First-principles data

r2SCAN gives TiSiC2 (P3m1, no. 156) a calculated minimum direct band gap of 1.657 eV.

BLYP gives an ultrathin sheet of Si3H (in-plane εxx = εyy = -2%) an ionization potential (IP) of 4.4 eV.

r2SCAN+rVV10 gives TiNbO4 (Cmmm, no. 65) a DOS within ~0.2 eV of EF of 0.574 states/eV per atom.

PBE predicts that NbVN2 (Pmm2) (remark: doubtful: it includes the strain energy of another functional's geometry) has a formation energy of -1.2 eV/atom.

PBE predicts that ZrTi2Cr2N5 (R3m) (+2% uniaxial strain along [0001]) has a unit cell dimension a of 3.045 angstrom, a c lattice constant of 36.86 angstrom, a ρ of 6.076 g cm⁻³, a mean nearest-neighbor separation of 2.122 angstrom, a minimum distance from Cr to its nearest neighbors of 2.088 angstrom and a distance from chromium to the furthest atom in its first coordination sphere of 2.114 angstrom.

PBE predicts that MgAl2N2F2 (F-43m, no. 216) has an effective mass of electrons of 0.27 m_0.

SevenNet-l3i5 (machine-learned potential) predicts that CoRu2Ni (Cm, no. 8) has a bulk modulus K of 226 GPa.

PBE+D3(BJ) predicts that Sn3S5Se (Cm, no. 8) (shear strain of +1.5% between the [100] and [010] directions) (remark: doubtful) has a harmonic average of the effective mass of holes over crystal directions of 0.816 m_0.